Computed values

DFT-PBE predicts that Hg2SeTe (No. 160) has an energy relative to the P-4m2 structure of 2.84 meV/atom.
MACE-MPA-0+D3(BJ) (machine-learned potential) predicts that ScTaO4 (No. 15) has an energy relative to the P-4m2 structure of -77.99 meV/atom.
LAK gives HfSnO4 (No. 65) (remark: doubtful: it includes the strain energy of another functional's geometry) an energy relative to the P-4m2 structure of -112.9 meV/atom.
WC predicts that AlTaO4 (No. 13) (remark: doubtful: it includes the strain energy of another functional's geometry) has an energy relative to the P-4m2 structure of -181.1 meV/atom.